Computed values

* chalcopyrite CuBS2, Co-for-Cu substitution (CoCu), 1 in every 8 substituted: r²SCAN+rVV10 (remark: doubtful: the run may have ended in a false, metastable or unconverged electronic or spin state) substitution energy 0.79 eV
* Mo3 Se1 Te7 V1 (P3m1), Br-for-Te substitution (Br_{Te}) (site 6 of 7), 1 in every 21 substituted: r²SCAN (remark: doubtful: it includes the strain energy of another functional's geometry) substitution energy -0.69 eV